DFT-r2SCAN run on TaNbZn4 (F-43m) finished: CIELAB lightness L* = 76, a* (CIELAB colour) = 1, CIELAB b* = 4, CIELAB chroma C* = 4
DFT-r2SCAN run on BaInSn4 (F-43m) finished: ⟨V_Bader⟩(Ba) = 28.2 Å³, ⟨V_Bader⟩(In) = 31.5 Å³, ⟨V_Bader⟩(Sn) = 30.8 Å³
DFT-r2SCAN run on La2ZrCo9 (R-3m) finished: magnetization M = 0.96 μB per atom
r2SCAN+rVV10 run on CsRb2VSe4 (I-42m) finished: Se 4p electron count per atom (filled states) = 4.8, barycentre of the filled part of the Se 4p band referenced to the valence band edge E_v = -1.36 eV
DFT-r2SCAN run on Zr3NiCuAuAl3 (P-6) finished: closest Cu–Al contact distance = 2.56 Å, closest Ni–Al contact distance = 2.56 Å, closest Au–Al contact distance = 2.60 Å, closest Zr–Ni contact distance = 2.69 Å
r2SCAN+rVV10 run on C13H13NO3S (P-1) finished: electron band mass = 4.70 m_e
DFT-r2SCAN run on Mg2Zr3Pd3 (P63/mcm) finished: nearest-neighbour Mg–Mg distance = 2.74 Å, closest Zr–Pd contact distance = 2.76 Å
DFT-r2SCAN run on Zr5InSb2 (I4/mcm) finished: mean atoms-in-molecules (AIM) charge on Zr = 0.97 e, mean atoms-in-molecules (AIM) charge on In = -1.39 e, mean atoms-in-molecules (AIM) charge on Sb = -1.73 e
r2SCAN+U run on HoCrO4 (I4122) finished: K/μ = 2.72, longitudinal sound velocity = 6.01 km/s, shear wave velocity = 2.98 km/s, mean sound velocity v_m = 3.35 km/s, Debye temperature θ_D = 425 K, κ_ph,min = 1.2 W m-1 K-1
r2SCAN+rVV10 run on TlCuSbSe3 (P21/m) finished: reflectivity (450 nm) = 44 %, reflectivity (550 nm) = 40 %, reflectivity (633 nm) = 39 %, reflectivity (650 nm) = 38 %
r2SCAN+rVV10 shifted to the HSE06 gap run on Rb3PrBi2Se6 (C2/m) finished: n(589 nm, E ⊥ ab) = 2.76, refractive index for 589 nm light polarised parallel to the b-axis = 3.13, a-axis refractive index at 589 nm = 3.14
r2SCAN+U run on Eu2CrO3 (Immm) finished: absolute value of eQV_zz/h at the chromium nucleus = 17.5 MHz, highest pure quadrupole resonance frequency of chromium = 9.40 MHz
DFT-r2SCAN run on Y2NiIr2 (C2/c) finished: real part of the relative permittivity at 633 nm = -1.3, imaginary part of the relative permittivity at 633 nm = 19
DFT-r2SCAN run on YGa (Cmcm) finished: 400–700 nm absorption cross section per volume of a sphere in water in the small-particle limit = 19 μm²/μm³, 700–1350 nm absorption cross section per volume of a sphere in water in the small-particle limit = 7.0 μm²/μm³
DFT-r2SCAN run on Zr2AuIn (I4/mmm) finished: ε″ (interband, 3 eV) = 13, ε″ (interband, 5 eV) = 10
DFT-HSE06 run on BaMn(PO4)2 (C2/m) finished: calculated minimum direct energy gap = 3.41 eV
DFT-HSE06 run on Rb2Ni3RhF12 (R-3m) finished: calculated energy gap for one spin direction = 4.61 eV
DFT-r2SCAN run on SrGdFe4C4 (P4/mmm) finished: real part of the relative permittivity at 633 nm = 3.3, imaginary part of the relative permittivity at 633 nm = 15
r2SCAN+U run on LaAgCu2F8 (I-4) finished: E_f = -2.55 eV per atom
r2SCAN shifted to the HSE06 gap run on AgInSiS4 (I-4) finished: E_onset (direct absorption, α = 1/μm) = 3.28 eV, calculated excess of the optical onset over the energy gap = 0.37 eV, E_onset (direct absorption, α = 10/μm) = 3.69 eV, α at 589 nm (direct transitions only) = 0.00 per μm, ideal solar cell efficiency for a 0.5 μm thick absorber with direct absorption only = 2.1 %
r2SCAN+rVV10 run on Ba4As2Te (I41/amd) finished: ⟨V_Bader⟩(Ba) = 33.7 Å³, ⟨V_Bader⟩(As) = 50.1 Å³, ⟨V_Bader⟩(Te) = 63.9 Å³
DFT-r2SCAN run on BaTaVO6 (P3) finished: atomic volume = 14.8 Å^3/atom
DFT-r2SCAN run on K2B12F12 (C2/c) finished: effective electron mass at 17° to the ab-plane normal = 0.74 m_e, conduction-band effective mass at 17° from the a axis = 0.76 m_e, electron effective mass along the b axis = 0.77 m_e
r2SCAN shifted to the HSE06 gap run on Fr3AmF8 (I4/mmm) finished: calculated excess of the optical onset over the energy gap = 0.63 eV, E_onset (direct absorption, α = 10/μm) = 3.28 eV, α at 589 nm (direct transitions only) = 0.00 per μm, ideal solar cell efficiency for a 0.5 μm thick absorber with direct absorption only = 4.3 %